{"compound": "TiBaN2", "space_group": "#122", "method": "PBEsol", "elastic constant C13 [GPa]": 81.48, "elastic constant C33 [GPa]": 100.7, "elastic constant C44 [GPa]": 35.36, "Poisson's ratio (Hill)": 0.350, "longitudinal sound speed in the polycrystalline material [km/s]": 5.256, "aggregate shear-wave velocity V_S [km/s]": 2.526}
{"compound": "AlCuSr2", "space_group": "#160", "method": "PBEsol", "elastic constant C13 [GPa]": 13.17, "elastic constant C33 [GPa]": 22.37, "elastic constant C44 [GPa]": 5.47, "Poisson's ratio (Hill)": 0.346, "longitudinal sound speed in the polycrystalline material [km/s]": 2.988, "aggregate shear-wave velocity V_S [km/s]": 1.448}
{"compound": "B2PN", "space_group": "#122", "method": "GFN1-xTB (tight binding)", "elastic constant C13 [GPa]": 138.8, "elastic constant C33 [GPa]": 442.6, "elastic constant C44 [GPa]": 242.9, "Poisson's ratio (Hill)": 0.171, "calculated Vickers hardness (empirical relation) [GPa]": 30.99, "longitudinal sound speed in the polycrystalline material [km/s]": 12.74}
{"compound": "ZrYN2", "space_group": "#123", "method": "PBEsol", "elastic constant C13 [GPa]": 91.78, "elastic constant C33 [GPa]": 476.7, "elastic constant C44 [GPa]": 143.7, "isotropically averaged Drude plasma energy [eV]": 6.272, "in-plane Drude plasma frequency [eV]": 6.285, "unscreened plasma frequency along c [eV]": 6.245}
{"compound": "Mg6S5Se", "space_group": "#164", "method": "PBEsol", "elastic constant C13 [GPa]": 40.87, "elastic constant C33 [GPa]": 144.8, "elastic constant C44 [GPa]": 53.19, "Poisson's ratio (Hill)": 0.217, "longitudinal sound speed in the polycrystalline material [km/s]": 6.990, "aggregate shear-wave velocity V_S [km/s]": 4.201}
{"compound": "CdMg3Se2Te2", "space_group": "#160", "method": "PBEsol", "elastic constant C13 [GPa]": 29.16, "elastic constant C33 [GPa]": 68.65, "elastic constant C44 [GPa]": 11.37, "Poisson's ratio (Hill)": 0.356, "longitudinal sound speed in the polycrystalline material [km/s]": 3.798, "aggregate shear-wave velocity V_S [km/s]": 1.797}
{"compound": "NiMn2CoFe2", "space_group": "#99", "method": "PBEsol", "remark": "doubtful", "elastic constant C13 [GPa]": 161.1, "elastic constant C33 [GPa]": 324.1, "elastic constant C44 [GPa]": 188.5, "maximum site-projected spin moment [Bohr magnetons]": 1.887, "Poisson's ratio (Hill)": 0.245, "longitudinal sound speed in the polycrystalline material [km/s]": 6.691}
{"compound": "Ca4GeTe5", "space_group": "#79", "method": "PBEsol", "elastic constant C13 [GPa]": 11.48, "elastic constant C33 [GPa]": 91.07, "elastic constant C44 [GPa]": 16.88, "Poisson's ratio (Hill)": 0.242, "longitudinal sound speed in the polycrystalline material [km/s]": 3.936, "aggregate shear-wave velocity V_S [km/s]": 2.296}
{"compound": "EuMoCoP2", "space_group": "I-4m2", "method": "PBEsol", "elastic constant C13 [GPa]": 65.66, "elastic constant C33 [GPa]": 79.47, "elastic constant C44 [GPa]": 71.87, "maximum site-projected spin moment [Bohr magnetons]": 6.695, "Poisson's ratio (Hill)": 0.234, "longitudinal sound speed in the polycrystalline material [km/s]": 4.695}
{"compound": "Sr2CsO6I", "space_group": "#148", "method": "PBEsol+D3(BJ)", "elastic constant C13 [GPa]": 25.95, "elastic constant C33 [GPa]": 90.12, "elastic constant C44 [GPa]": 23.19, "Poisson's ratio (Hill)": 0.316, "longitudinal sound speed in the polycrystalline material [km/s]": 4.240, "aggregate shear-wave velocity V_S [km/s]": 2.201}
{"compound": "SnTiS4", "space_group": "#82", "method": "PBEsol", "elastic constant C13 [GPa]": 15.71, "elastic constant C33 [GPa]": 36.52, "elastic constant C44 [GPa]": 14.03, "Poisson's ratio (Hill)": 0.229, "longitudinal sound speed in the polycrystalline material [km/s]": 2.940, "aggregate shear-wave velocity V_S [km/s]": 1.742}
{"compound": "SrPtGa", "space_group": "P-6m2", "method": "PBEsol", "elastic constant C13 [GPa]": 43.08, "elastic constant C33 [GPa]": 58.83, "elastic constant C44 [GPa]": 22.26, "isotropically averaged Drude plasma energy [eV]": 5.343, "in-plane Drude plasma frequency [eV]": 5.916, "unscreened plasma frequency along c [eV]": 3.954}
{"compound": "BeCs4Sb2", "space_group": "#166", "method": "PBEsol", "elastic constant C13 [GPa]": 5.30, "elastic constant C33 [GPa]": 29.14, "elastic constant C44 [GPa]": 3.54, "Poisson's ratio (Hill)": 0.318, "longitudinal sound speed in the polycrystalline material [km/s]": 2.175, "aggregate shear-wave velocity V_S [km/s]": 1.124}
{"compound": "LiK2P", "space_group": "#160", "method": "optB88-vdW", "remark": "doubtful: it relaxed to a cell whose proportions differ from the given one's by over 8%", "elastic constant C13 [GPa]": 8.19, "elastic constant C33 [GPa]": 12.77, "elastic constant C44 [GPa]": 11.13, "Poisson's ratio (Hill)": 0.228, "longitudinal sound speed in the polycrystalline material [km/s]": 4.010, "aggregate shear-wave velocity V_S [km/s]": 2.381}
{"compound": "AuPd2Sr", "space_group": "#166", "method": "PBEsol", "elastic constant C13 [GPa]": 11.23, "elastic constant C33 [GPa]": 80.26, "elastic constant C44 [GPa]": 8.59, "isotropically averaged Drude plasma energy [eV]": 5.485, "in-plane Drude plasma frequency [eV]": 6.323, "unscreened plasma frequency along c [eV]": 3.208}
{"compound": "ScAlWO6", "space_group": "P-31c", "method": "PBEsol", "elastic constant C13 [GPa]": 118.9, "elastic constant C33 [GPa]": 279.0, "elastic constant C44 [GPa]": 112.6, "Poisson's ratio (Hill)": 0.274, "longitudinal sound speed in the polycrystalline material [km/s]": 7.414, "aggregate shear-wave velocity V_S [km/s]": 4.135}